Calculated properties

| Crystal | Case | Functional | Remark | Result |
|---|---|---|---|---|
| SiON wet-etch step in which F⁻ cleaves the Si-O bond of the model cluster Si(NHSiH$_3$)(OSiH$_3$)(OH)-OSiH$_3$ in water | 3 added explicit waters, c(etchant) = 1 mol/L, along the associative path | PBE0-D3(BJ)/SMD//B3LYP-D4 | this method missed its lab check | complexation free energy at 25 °C (reactant complex minus separated reactants) 21.5 kJ mol⁻¹; G$_{rel}$ of the 1st TS (forming Si–F bond, 25 °C, zero at separated reactants) 44.5 kJ mol⁻¹; free energy ΔG of the reaction intermediate referenced to infinitely separated reactants (adduct, 25 °C) 29.7 kJ mol⁻¹; free energy of the second transition state (Si–O bond breaking) relative to the isolated reactants at 25 °C 70.3 kJ mol⁻¹; ΔG(separated reactants → product complex) at 25 °C 29.9 kJ mol⁻¹ |
| aqueous oxidation of the Ge-Ge bond of GeH(GeH3)(SiH3)-GeH3 (a cluster model of SiGe) by peracetic acid | oxidation in a single elementary step, 1 molar etchant, 3 more waters included explicitly | r2SCAN-D4/SMD//B3LYP-D4 | this method missed its lab check | complexation free energy at 25 °C (reactant complex minus separated reactants) 24.0 kJ mol⁻¹; Gibbs energy of the transition state relative to the separated reactants (2 Ge-O bonds form, Ge-Ge breaks and O-O breaks, 25 °C) 95.6 kJ/mol; ΔG(separated reactants → product complex) at 25 °C -308.9 kJ mol⁻¹ |
| aqueous cleavage of the Si-C bond of Si(OH)3-CH2SiH3 (a cluster model of SiC or SiCO) by two HF | 1 M pre-complexed etchant, +3 explicit H2O, associative route | ωB97M-V/C-PCM//B3LYP-D4 | this method missed its lab check | complexation free energy at 25 °C (reactant complex minus separated reactants) 28.9 kJ mol⁻¹; G$_{rel}$ of the 1st TS (forming Si–F bond, 25 °C, zero at separated reactants) 72.4 kJ mol⁻¹; free energy ΔG of the reaction intermediate referenced to infinitely separated reactants (adduct, 25 °C) 61.2 kJ mol⁻¹; free energy of the second transition state (Si–C bond breaking and hydrogen transfer) relative to the isolated reactants at 25 °C 171.7 kJ mol⁻¹; ΔG(separated reactants → product complex) at 25 °C -78.8 kJ mol⁻¹ |
| the aqueous cleavage of the Ge-O bond of Ge(OH)2F-OGe(OH)3 (a cluster model of GeO2) by acid hydrolysis with H3O⁺ | 3 further explicit waters, etchant at 1 mol/L, associative path | PBE0-D3(BJ)/SMD//B3LYP-D4 | this method missed its lab check; probably too high, as the hydronium must stay beside the bond | complexation free energy at 25 °C (reactant complex minus separated reactants) 16.9 kJ mol⁻¹; G$_{rel}$ of the 1st TS (forming Ge–O bond, 25 °C, zero at separated reactants) 38.3 kJ mol⁻¹; ΔG of the first intermediate (adduct) vs. separated reactants at 25 °C 22.4 kJ mol⁻¹; free energy of the hydrogen-transfer transition state TS2 with respect to the isolated reactants at 25 °C 34.4 kJ mol⁻¹; Gibbs free energy of the second intermediate (adduct) relative to the separated reactants at 25 °C 34.6 kJ mol⁻¹; relative free energy ΔG of the adduct INT3 at 25 °C with the separated reactants as reference 31.6 kJ mol⁻¹ |
| the aqueous oxidation of the Si-H bond of Si(GeH3)2(OH)-H (a cluster model of SiGe) by H2O2 | 3 further explicit waters, etchant at 1 mol/L, multistep oxidation | ωB97M-V/C-PCM//B3LYP-D4 | this method missed its lab check | complexation free energy at 25 °C (reactant complex minus separated reactants) 26.1 kJ mol⁻¹; free energy ΔG of the reaction intermediate referenced to infinitely separated reactants (adduct, 25 °C) 85.3 kJ mol⁻¹; Gibbs free energy of TS2 (H–O formation, Si–H and O–O cleavage, H transfer) relative to the separated reactants at 25 °C 116.3 kJ mol⁻¹; ΔG(separated reactants → product complex) at 25 °C -422.8 kJ mol⁻¹ |
| the aqueous cleavage of the Sn-O bond of Sn(OH)3-OZn(OH)(H2O)2 (a cluster model of an oxide of In, Ga, Zn or Sn, such as IGZO or ITO) by H3PO4 | 3 further explicit waters, etchant at 1 mol/L, a path on which the metal first binds the new group | r2SCAN-D4/SMD//B3LYP-D4 | this method missed its lab check; includes the metal's uptake of water; the metal may hold too few waters; forms with a further bridge, which can be much lower, were left out | complexation free energy at 25 °C (reactant complex minus separated reactants) -118.8 kJ mol⁻¹; ΔG for forming the first intermediate, with the bond unbroken and a new non-water ligand on the metal, from the separate reactants at 25 °C -148.0 kJ mol⁻¹; Gibbs free energy change at 25 °C from the separated reactants to the second intermediate, with the bond intact and a new non-water ligand on the metal center -120.6 kJ mol⁻¹; Gibbs free energy of TS3 (Sn-O bond cleavage) relative to the separated reactants at 25 °C -102.3 kJ mol⁻¹; ΔG(separated reactants → product complex) at 25 °C -109.3 kJ mol⁻¹ |
| Si–Si bond cleavage in the silicon cluster model SiH(SiH$_3$)$_2$-SiH$_3$ by HF with HCl in aqueous solution | direct reaction with 1 M pre-associated etchant without forming an adduct, 3 extra explicit solvent waters | ωB97M-V/SMD//B3LYP-D4 | this method missed its lab check | complexation free energy at 25 °C (reactant complex minus separated reactants) 27.9 kJ mol⁻¹; transition-state free energy relative to infinitely separated reactants at 25 °C (Si–F bond forms as Si–Si bond breaks, with 2 H transfers) 129.5 kJ mol⁻¹; ΔG(separated reactants → product complex) at 25 °C -54.8 kJ mol⁻¹ |
| aqueous cleavage of the Si-C bond of SiF-CH2 at a corner of the cage Si4(CH2)6, whose other corners bear H (a cluster model of SiC) by water | extra explicit H2O: 3, medium: pure water, mechanism: associative | r2SCAN-D4/SMD//B3LYP-D4 | this method missed its lab check | complexation free energy at 25 °C (reactant complex minus separated reactants) 20.8 kJ mol⁻¹; G$_{rel}$ of the 1st TS (forming Si–O bond, 25 °C, zero at separated reactants) 121.3 kJ mol⁻¹; ΔG of the first intermediate (adduct) vs. separated reactants at 25 °C 111.8 kJ mol⁻¹; Gibbs free energy of the second intermediate (adduct) relative to the separated reactants at 25 °C 138.7 kJ mol⁻¹; Gibbs energy of the third transition state relative to the separated reactants (Si-C breaks and H transfer, 25 °C) 177.6 kJ/mol; ΔG(separated reactants → product complex) at 25 °C -62.6 kJ mol⁻¹ |
| aqueous Si-O scission with HF$_2$⁻ as the etching species (Si(OH)$_3$-OSiH$_3$ cluster for SiO$_2$) | 2 added explicit waters, c(etchant) = 1 mol/L, along the associative path | r2SCAN-D4/SMD//B3LYP-D4 | this method missed its lab check | complexation free energy at 25 °C (reactant complex minus separated reactants) -6.3 kJ mol⁻¹; G$_{rel}$ of the 1st TS (forming Si–F bond, 25 °C, zero at separated reactants) 40.4 kJ mol⁻¹; ΔG of the first intermediate (adduct) vs. separated reactants at 25 °C 22.8 kJ mol⁻¹; free energy of the hydrogen-transfer transition state TS2 with respect to the isolated reactants at 25 °C 29.4 kJ mol⁻¹; Gibbs free energy of the second intermediate (adduct) relative to the separated reactants at 25 °C 29.2 kJ mol⁻¹; Gibbs free energy of TS3 (Si-O bond cleavage) relative to the separated reactants at 25 °C 36.8 kJ mol⁻¹ |
| aqueous oxidation of the Si-Si bond of SiH(OSiH3)(SiH3)-SiH3 (a cluster model of silicon's native oxide) by HO2⁻ | stepwise oxidative pathway, 1 M etchant, 3 added explicit waters | PBE0-D3(BJ)/SMD//B3LYP-D4 | this method missed its lab check | complexation free energy at 25 °C (reactant complex minus separated reactants) 23.6 kJ mol⁻¹; G$_{rel}$ of the 1st TS (forming Si–O bond, 25 °C, zero at separated reactants) 34.0 kJ mol⁻¹; free energy ΔG of the reaction intermediate referenced to infinitely separated reactants (adduct, 25 °C) 2.7 kJ mol⁻¹; TS2 free energy relative to the sum of the isolated reactants (Si-O forms as Si-Si and O-O break with H transfer, T = 25 °C) 9.5 kJ mol⁻¹; ΔG(separated reactants → product complex) at 25 °C -509.6 kJ mol⁻¹ |
| Si-N bond breaking in silicon nitride (modeled by the cluster Si(NH$_2$)$_2$F-NHSiH$_3$) by H2O with assistance from 1,2-ethanediamine in aqueous solution | 3 added explicit waters, c(etchant) = 1 mol/L, along the associative path | r2SCAN-D4/SMD//B3LYP-D4 | this method missed its lab check | complexation free energy at 25 °C (reactant complex minus separated reactants) 17.8 kJ mol⁻¹; G$_{rel}$ of the 1st TS (forming Si–O bond, 25 °C, zero at separated reactants) 43.8 kJ mol⁻¹; ΔG of the first intermediate (adduct) vs. separated reactants at 25 °C 24.6 kJ mol⁻¹; free energy of the hydrogen-transfer transition state TS2 with respect to the isolated reactants at 25 °C 23.2 kJ mol⁻¹; Gibbs free energy of the second intermediate (adduct) relative to the separated reactants at 25 °C 9.3 kJ mol⁻¹; G(TS3, H transfer) − G(isolated reactants) at 25 °C 15.8 kJ mol⁻¹ |
| the aqueous oxidation of the In-P bond of In(OH)2(H2O)-PH2 (a cluster model of InP) by HO2⁻ | 3 further explicit waters, etchant at 1 mol/L, multistep oxidation | LC-ωPBE-D3(BJ)/SMD//B3LYP-D4 | this method missed its lab check; includes the metal's uptake of water; the metal may hold too few waters | complexation free energy at 25 °C (reactant complex minus separated reactants) -35.2 kJ mol⁻¹; Gibbs energy of the first transition state relative to the separated reactants (P-O forms, O-O breaks and 2 H transfers, 25 °C) 96.4 kJ/mol; Gibbs energy of the first intermediate relative to the separated reactants (with the bond whole and no new group other than water on the metal after the oxidant has split, 25 °C) -362.4 kJ/mol; relative free energy of TS2 at 25 °C (In-O bond formation, separated reactants taken as zero) -346.5 kJ mol⁻¹; Gibbs energy of the second intermediate relative to the separated reactants (with the bond whole and a new group other than water on the metal after the oxidant has split, 25 °C) -346.1 kJ/mol; free energy at 25 °C of the third activated complex (2 hydrogen transfers) with the separated reactants taken as zero -321.0 kJ mol⁻¹ |